DFT results

formula, symmetry, functional, transverse elastic wave velocity in the polycrystal [km s⁻¹], Debye temperature from elastic wave velocities [K]
Ta3Nb3As3Sb2P, C2, PET-OMat-S (machine-learned potential), 2.855, 356.7
InScAl3Sb5, Imm2, DFT-PBEsol, 1.411, 151.2
Cs2GaScO4, P2/m, DFT-PBEsol, 2.817, 379.0
Cu2In2Te3S, C2, PET-OMAD-S (machine-learned potential), 1.819, 202.0